First-principles data

Calculations on N substituting for O at the 180° domain wall on (100) in ferroelectric orthorhombic (Pca2_1) HfO₂ (with the tetragonal pattern reversed and the polar layers in register, charge -1, defect at (0.25, 0.75, 0.25) of the non-polar parent's cell, 3-fold O site, one defect per 51 Å² of wall, wall moving with oxygen crossing the cation plane) with r2SCAN+rVV10 (remark: not checked against measurements; uncorrected for its images' field, which can attract the wall) yield a migration barrier for the domain-wall step through the defect, easier direction of 0.054 eV, a domain-wall step barrier through the defect, harder direction of 0.258 eV, a largest overall uphill energy for the domain wall to get past the defect, easier of the two directions of 0.194 eV and an overall energy barrier for the domain wall to pass the defect, harder direction of 0.258 eV.
With r2SCAN+rVV10, we obtain for Sc substituting for Hf at the 180° domain wall on (100) in ferroelectric orthorhombic (Pca2_1) HfO₂ (with the tetragonal pattern kept and the polar layers in register, charge -1, defect at (0, 0, 0) of the non-polar parent's cell, one defect per 51 Å² of wall, wall moving with oxygen staying in its cation tetrahedron) (remark: not checked against measurements; the fixed cell favours places midway through a step; depends on the cell's width; uncorrected for its images' field, which can attract the wall) a migration barrier for the domain-wall step through the defect, easier direction of 0.306 eV, a domain-wall step barrier through the defect, harder direction of 0.309 eV, a largest overall uphill energy for the domain wall to get past the defect, easier of the two directions of 0.326 eV and an overall energy barrier for the domain wall to pass the defect, harder direction of 0.327 eV.
With PBEsol on r2SCAN+rVV10 geometries, we obtain for Al in place of Hf at the 180° domain wall on (010) in polar orthorhombic (Pca21) HfO2 (with the tetragonal pattern reversed and the polar layers in register, which is locally Pbca, at -2% biaxial strain across the polar axis, charge -1, defect at (0, 0, 0) of the non-polar parent's cell, one defect per 52 Å² of wall, wall moving with oxygen crossing the cation plane) (remark: not checked against measurements; uncorrected for its images' field, which can attract the wall) a migration barrier for the domain-wall step through the defect, easier direction of 0.585 eV, a domain-wall step barrier through the defect, harder direction of 0.757 eV, a largest overall uphill energy for the domain wall to get past the defect, easier of the two directions of 0.899 eV and an overall energy barrier for the domain wall to pass the defect, harder direction of 0.907 eV.
With r2SCAN on r2SCAN+rVV10 geometries, we obtain for wurtzite AlN with an aluminum vacancy at a 180° domain wall on the (112̄0) plane (the armchair inversion boundary, charge -3, one defect per 107 Å² of wall, wall moving held flat) (remark: not checked against measurements; uncorrected for its images' field, which can attract the wall) a migration barrier for the domain-wall step through the defect, easier direction of 1.278 eV, a domain-wall step barrier through the defect, harder direction of 1.278 eV, a largest overall uphill energy for the domain wall to get past the defect, easier of the two directions of 2.450 eV and an overall energy barrier for the domain wall to pass the defect, harder direction of 2.451 eV.
With PBEsol on r2SCAN+rVV10 geometries, we obtain for a vacancy on the O sublattice at the 180° ferroelectric domain wall on (010) in polar orthorhombic (Pca2₁) HfO₂ (with the tetragonal pattern reversed and the polar layers in register, which is locally Pbca, at +1% biaxial strain across the polar axis, charge 0, defect at (0.25, 0.75, 0.25) of the non-polar parent's cell, 3-fold O site, one defect per 53 Å² of wall, wall moving with oxygen crossing the cation plane) (remark: not checked against measurements) a migration barrier for the domain-wall step through the defect, easier direction of 0.753 eV, a domain-wall step barrier through the defect, harder direction of 0.800 eV, a largest overall uphill energy for the domain wall to get past the defect, easier of the two directions of 0.865 eV, an overall energy barrier for the domain wall to pass the defect, harder direction of 0.878 eV and an intrinsic domain-wall motion barrier (no defect) for the same wall area of 0.836 eV.
With r2SCAN+rVV10, we obtain for a proton bound to oxygen at the 180-degree domain wall on (010) in polar orthorhombic (Pca21) HfO₂ (with the tetragonal pattern reversed and the polar layers in register, which is locally Pbca, charge +1, defect at (0.25, 0.75, 0.25) of the non-polar parent's cell, 3-fold O site, one defect per 53 Å² of wall, wall moving with oxygen staying in its cation tetrahedron) (remark: not checked against measurements; a lower path may be missing; uncorrected for its images' field, which can attract the wall) a migration barrier for the domain-wall step through the defect, easier direction of 2.595 eV, a domain-wall step barrier through the defect, harder direction of 2.634 eV, a largest overall uphill energy for the domain wall to get past the defect, easier of the two directions of 2.622 eV and an overall energy barrier for the domain wall to pass the defect, harder direction of 2.634 eV.
Calculations on Y in place of Zr paired with a vacancy of O at the 180° domain wall on (010) in polar orthorhombic (Pca21) ZrO2 (with the tetragonal pattern reversed and the polar layers in register, which is locally Pbca, charge +1, defect at (0, 0, 0) and (0.25, -0.25, -0.25) of the non-polar parent's cell, 3-fold O site, one defect per 54 Å² of wall, wall moving with oxygen crossing the cation plane) with r2SCAN+rVV10 (remark: not checked against measurements; the defect partly reverses its neighbours; the defect changes its form as the wall passes; a layer can be half reversed, so the wall's places are only nominal; a lower path may be missing; uncorrected for its images' field, which can attract the wall) yield a migration barrier for the domain-wall step through the defect, easier direction of 0.945 eV, a domain-wall step barrier through the defect, harder direction of 1.202 eV, a largest overall uphill energy for the domain wall to get past the defect, easier of the two directions of 1.279 eV and an overall energy barrier for the domain wall to pass the defect, harder direction of 1.442 eV.
Calculations on wurtzite AlN with Si replacing Al at the 180° domain wall on (213̄0) (an IDB* with a kink every 2½ cells, whose step moves those kinks, charge +1, one defect per 82 Å² of wall) with r2SCAN+rVV10 (remark: not checked against measurements; uncorrected for its images' field, which can attract the wall) yield a migration barrier for the domain-wall step through the defect, easier direction of 1.608 eV, a domain-wall step barrier through the defect, harder direction of 1.608 eV, a largest overall uphill energy for the domain wall to get past the defect, easier of the two directions of 1.608 eV and an overall energy barrier for the domain wall to pass the defect, harder direction of 1.670 eV.
With PBEsol on r2SCAN+rVV10 geometries, we obtain for wurtzite AlN with As replacing N at the 180° domain wall on (213̄0) (an IDB* with a kink every 2½ cells, whose step moves those kinks, charge 0, one defect per 82 Å² of wall) (remark: not checked against measurements) a migration barrier for the domain-wall step through the defect, easier direction of 0.704 eV, a domain-wall step barrier through the defect, harder direction of 0.725 eV, a largest overall uphill energy for the domain wall to get past the defect, easier of the two directions of 1.141 eV, an overall energy barrier for the domain wall to pass the defect, harder direction of 1.187 eV and an intrinsic domain-wall motion barrier (no defect) for the same wall area of 0.940 eV.
Calculations on wurtzite AlN with Ge replacing Al at the 180° domain wall on (101̄0) (the zigzag inversion boundary IDB*, charge +1, one defect per 93 Å² of wall, wall moving held flat) with HSE06 on r2SCAN+rVV10 geometries (remark: not checked against measurements; uncorrected for its images' field, which can attract the wall) yield a migration barrier for the domain-wall step through the defect, easier direction of 3.316 eV, a domain-wall step barrier through the defect, harder direction of 3.447 eV, a largest overall uphill energy for the domain wall to get past the defect, easier of the two directions of 3.429 eV and an overall energy barrier for the domain wall to pass the defect, harder direction of 3.447 eV.
Calculations on wurtzite AlN with In replacing Al at the 180° domain wall on (213̄0) (an IDB* with a kink every 2½ cells, whose step moves those kinks, charge 0, one defect per 82 Å² of wall) with r2SCAN+rVV10 (remark: not checked against measurements) yield a migration barrier for the domain-wall step through the defect, easier direction of 0.962 eV, a domain-wall step barrier through the defect, harder direction of 0.974 eV, a largest overall uphill energy for the domain wall to get past the defect, easier of the two directions of 1.289 eV, an overall energy barrier for the domain wall to pass the defect, harder direction of 1.299 eV and an intrinsic domain-wall motion barrier (no defect) for the same wall area of 1.025 eV.
With LDA on r2SCAN+rVV10 geometries, we obtain for an Sc_Al–V_N pair at the 180° domain wall lying in the (112̄0) plane of wurtzite AlN (the armchair inversion boundary, charge +1, defect at (0.333, 0.667, 0) and (0.333, 0.667, -0.5) of the non-polar parent's cell, one defect per 107 Å² of wall, wall moving held flat) (remark: not checked against measurements; uncorrected for its images' field, which can attract the wall) a migration barrier for the domain-wall step through the defect, easier direction of 1.549 eV, a domain-wall step barrier through the defect, harder direction of 1.557 eV, a largest overall uphill energy for the domain wall to get past the defect, easier of the two directions of 2.166 eV and an overall energy barrier for the domain wall to pass the defect, harder direction of 2.385 eV.